Calculated properties

| Crystal | System | Theory | Remark | Result |
|---|---|---|---|---|
| F-Ge(100) surface (2×1, 1 F on each dimer atom) | etch step (*Ge)GeF3 + H2O(g) → *GeH + GeF3(OH)(g) (H2O breaking the last Ge-Ge back bond; once the site has reacted with 2 F2), periodic slab with a lateral area of 1.28 nm² | HSE06-D3(BJ)//r²SCAN+rVV10 | not checked against measurements | pre-reaction adsorption energy (negative = favorable) -0.82 eV |
| bare m-HfO2(-111) | reaction SiH3(NiPr2) → SiH3* + NiPr2* (dissociative adsorption), periodic cell with a 1.31 nm² cross section | RPBE//r²SCAN+rVV10 | not checked against measurements | adsorption energy prior to reaction (negative values indicate binding) 0.96 eV; energy change on forming the product from the separated reactants 0.86 eV; reaction energy referenced to the separated reactants, for the most favourable site found 0.39 eV |
| AlN(10-10) surface with one OH bonded to each topmost Al atom and one H to each topmost N atom | reaction O-H* + TiCl4 → O-TiCl3* + HCl (first ligand exchange), periodic cell with a 0.93 nm² cross section | RPBE//r²SCAN+rVV10 | not checked against measurements | adsorption energy prior to reaction (negative values indicate binding) 0.01 eV; energy of the separated products relative to the separated reactants for the best site identified 0.08 eV |
| β-Si3N4(0001) functionalized with 6.0 NH2 and 6.0 NH per square nanometer | reaction N-SiH2(NEt2)* + NH2 → N-SiH2(NEtCHMe)* + NH3 (hydrogen abstraction by a radical; following N-H* + SiH2(NEt2)2 → N-SiH2(NEt2)* + HNEt2; the grafted Si is bonded to one NH of the surface), periodic cell with a 1.50 nm² cross section | RPBE//r²SCAN+rVV10 | not checked against measurements; no other adsorption site was searched | adsorption energy prior to reaction (negative values indicate binding) -0.06 eV |
| bare anatase TiO2(001) | etch step CH3Cl(g) → CH3 (on 1 O) + Cl (on 1 Ti), with the surface's Ti-O parted (CH3Cl breaking its C-Cl bond), 1.28 nm² cell | r²SCAN+rVV10 | not checked against measurements; the surface is metastable, as it has a lower form | pre-reaction adsorption energy, negative for a bound state -0.62 eV; product energy with respect to the separated reactants -1.49 eV |
| α-quartz SiO2(10-10) with a vicinal silanol density of 7.6 nm⁻² | etch step (*O)2Si(OH)2 + H2O(g) → (*O)Si(OH)3 + *OH (H2O breaking the Si-O back bond, with a neighbouring group of the surface as the proton's relay; once the site has reacted with 1 H2O), periodic slab with a lateral area of 1.31 nm² | r²SCAN+rVV10 | not checked against measurements | pre-reaction adsorption energy (negative = favorable) -0.68 eV; energy of reaction (infinitely separated reactants to product) -0.02 eV; energy of reaction from isolated reactants to product at the most favorable site sampled -0.37 eV |
| clean hexagonal La2O3(0001) | etch step *LaBr2 + HBr(g) → *LaBr2-Br + H (on 1 O), where Br is shared with La (HBr splitting its H-Br bond; once the site has reacted with 2 HBr), periodic slab with a lateral area of 1.20 nm² | RPBE//r²SCAN+rVV10 | not checked against measurements | pre-reaction adsorption energy (negative = favorable) 0.03 eV; energy of reaction (infinitely separated reactants to product) -1.39 eV |
| bare rutile SnO2(110) | ligand transfer O* + PF5 → O-PF4* + F*, which hands F to a top Sn atom (originally bonded to 5 O), 1.29 nm² cell | RPBE//r²SCAN+rVV10 | not checked against measurements; sensitive to the slab's thickness | pre-reaction adsorption energy, negative for a bound state -0.37 eV; product energy with respect to the separated reactants -0.56 eV |
| fluorine-terminated m-ZrO2(-111) with a F surface density of 18.0 nm⁻² | ligand transfer F* + SiCl(CH3)3 → Cl* + SiF(CH3)3, which hands Cl to a top Zr atom (originally bonded to 5 F and 3 O), lateral cell area of 1.33 nm² | RPBE//r²SCAN+rVV10 | not checked against measurements; the starting site has a lower form; the surface is metastable, as it has a lower form | pre-reaction adsorption energy, negative for a bound state 0.40 eV; energy of the adsorbed product state with respect to the separated reactants 0.92 eV; ΔE_rxn (separated reactants → separated products, lowest-energy surface configuration found) 0.21 eV |
| H-Si(100) surface (2×1, 1 H on each dimer atom) | etch step H2O2(g) → H2O (near the surface, with no covalent bond to it) + O (on the site's neighbour Si and a further Si), with the surface's Si-Si parted (the first reaction of H2O2 near the Si-Si back bond of (*Si)2(*SiH)SiH; biaxially strained by -2%), periodic slab with a lateral area of 1.14 nm² | HSE06-D3(BJ)//r²SCAN+rVV10 | not checked against measurements | pre-reaction adsorption energy (negative = favorable) -0.24 eV |
| GaN(10-10) surface with one NH2 bonded to each topmost Ga atom and one H to each topmost N atom | reaction N-Ga(NMe2)2* + NH3 → N-Ga(NH2)(NMe2)* + HNMe2 (co-reactant's ligand exchange; following N-H* + Ga(NMe2)3 → N-Ga(NMe2)2* + HNMe2; the grafted Ga is bonded to one NH and one NH2 of the surface), periodic cell with a 0.99 nm² cross section | HSE06-D3(BJ)//r²SCAN+rVV10 | not checked against measurements | adsorption energy prior to reaction (negative values indicate binding) -0.65 eV; overall reaction energy ΔE (isolated reactants → isolated products) 0.81 eV; energy of the separated products relative to the separated reactants for the best site identified -0.04 eV; pre-desorption reaction energy E_rxn (vs. separated reactants) -0.16 eV; desorption energy of the gas-phase product 0.97 eV |
| monolayer MoS2, with one top S in 16 missing | reaction AlMe3 → AlMe2* + Me* (dissociative adsorption), 1.40 nm² cell | rev-vdW-DF2//r²SCAN+rVV10 | not checked against measurements | adsorption energy prior to reaction, negative for binding -0.61 eV; reaction energy for the lowest-energy site found, from separated reactants to product 0.44 eV |
| H-covered Si(001)-2×1 | reaction Ga(CH3)3(g) + H* → Ga(CH3)2* + CH4(g) (exchange with a surface group; the two bonds swap partners) at a surface Ge atom next to Si, 2.36 nm² cell | HSE06-D3(BJ)//r²SCAN+rVV10 with a ωB97M-V cluster correction | not checked against measurements | adsorption energy prior to reaction (negative values indicate binding) -0.48 eV; overall reaction energy ΔE (isolated reactants → isolated products) -1.14 eV; pre-desorption reaction energy E_rxn (vs. separated reactants) -1.31 eV; desorption energy of the gas-phase product 0.18 eV |
| surface site with coordination number 5 on α-AlF3(01-12) | ligand transfer F* + NbCl5 → Cl* + NbFCl4, which hands Cl to a top Al atom (originally bonded to 5 F), lateral cell area of 1.92 nm² | rev-vdW-DF2//r²SCAN+rVV10 | not checked against measurements | pre-reaction adsorption energy, negative for a bound state -1.42 eV |
| clean α-Al2O3(0001) surface | etch step Br2(g) → Br (on 1 Al) + Br (on 1 O), with the surface's O-Al formed (Br2 breaking its Br-Br bond), periodic slab with a lateral area of 1.37 nm² | HSE06-D3(BJ)//r²SCAN+rVV10 | not checked against measurements | pre-reaction adsorption energy (negative = favorable) -0.74 eV; energy of reaction (infinitely separated reactants to product) -0.70 eV |
| LiF(100) | ligand transfer F* + SiCl2(CH3)2 → Cl* + SiFCl(CH3)2, which hands Cl to a top Li atom (originally bonded to 5 F), lateral cell area of 1.18 nm² | ωB97M-V//r²SCAN+rVV10 | not checked against measurements | pre-reaction adsorption energy, negative for a bound state -0.39 eV; energy of the adsorbed product state with respect to the separated reactants 0.37 eV; ΔE_rxn (separated reactants → separated products, lowest-energy surface configuration found) -0.20 eV |
| NiF2(110) | ligand transfer F* + AlCl(CH3)2 → Cl* + AlF(CH3)2, which hands Cl to a top Ni atom (originally bonded to 5 F), lateral cell area of 1.20 nm² | HSE06-D3(BJ)//r²SCAN+rVV10 | not checked against measurements | pre-reaction adsorption energy, negative for a bound state -2.03 eV |
| (110) face of In0.5Ga0.5As with no preadsorbed species | etch step CH3F(g) → CH3 (on 1 As) + F (on 1 Ga) (CH3F breaking its C-F bond), periodic slab with a lateral area of 1.46 nm² | rev-vdW-DF2//r²SCAN+rVV10 | not checked against measurements; the alloy is an ordered stand-in | pre-reaction adsorption energy (negative = favorable) -0.36 eV; energy of reaction (infinitely separated reactants to product) -1.36 eV |
| (010)-oriented β-Ga2O3 with a hydroxylated surface, 5.8 terminal and 5.8 bridge-bonded OH per nm² | reaction O-GaCl2* + H2O → O-GaCl(OH)* + HCl (co-reactant's ligand exchange; following O-H* + GaCl3 → O-GaCl2* + HCl; the grafted Ga is bonded to one O and two OH of the surface), 1.37 nm² slab cell | r²SCAN+rVV10 | not checked against measurements | adsorption energy prior to reaction, negative for binding -0.95 eV; reaction energy ΔE, separated reactants → separated products 0.20 eV; pre-desorption reaction energy, from separated reactants to adsorbed products -0.23 eV; desorption energy of the gaseous product 0.42 eV |
| (100)-oriented NiO with a clean surface | etch step SF6(g) → 2 F (each on 1 Ni) + SF4 (on 1 Ni), where the SF4 is held only through its F, with no bond from its S to the surface (SF6 breaking its S-F bond), lateral cell area of 1.38 nm² | r²SCAN+rVV10 | not checked against measurements; no Hubbard U | pre-reaction adsorption energy, negative for a bound state -0.36 eV; product energy with respect to the separated reactants -1.03 eV |
| clean GaAs (110) facet | reaction H2S(g) → SH* + H* (dissociative adsorption; SH goes to the Ga atom and H to the As atom) at two bonded surface atoms (bare Ga and bare As), 1.35 nm² slab cell | RPBE//r²SCAN+rVV10 | not checked against measurements | adsorption energy prior to reaction, negative for binding -0.24 eV; E_rxn (product vs. separated reactants) -0.32 eV |
| InF3(01-12) | ligand transfer F* + SOCl2 → Cl* + SOFCl, which hands Cl to a top In atom (originally bonded to 6 F), lateral cell area of 1.17 nm² | HSE06-D3(BJ)//r²SCAN+rVV10 | not checked against measurements | pre-reaction adsorption energy, negative for a bound state -0.60 eV; overall reaction energy, separated reactants to separated products -0.46 eV; energy of the adsorbed product state with respect to the separated reactants -0.56 eV; product desorption energy 0.10 eV |
| β-ZrF4(-111) | ligand transfer F* + AlH(CH3)2 → H* + AlF(CH3)2, which hands H to a top Zr atom (originally bonded to 6 F), 1.80 nm² cell | ωB97M-V//r²SCAN+rVV10 | not checked against measurements | pre-reaction adsorption energy, negative for a bound state -1.52 eV; overall reaction energy, separated reactants to separated products 0.49 eV; energy of the adsorbed product state with respect to the separated reactants -1.22 eV; product desorption energy 1.72 eV; ΔE_rxn (separated reactants → separated products, lowest-energy surface configuration found) 0.45 eV |
| hydroxylated wurtzite ZnO(0001) surface with a bridging OH density of 5.6 nm⁻² | reaction OH* + tBuOH → OtBu* + H2O (surface group's replacement), 1.08 nm² slab cell | ωB97M-V//r²SCAN+rVV10 | not checked against measurements; the polar slab has an unscreened field | adsorption energy prior to reaction, negative for binding -1.21 eV; ΔE_rxn from the separated reactants to the separated products, at the most favourable site found -0.20 eV |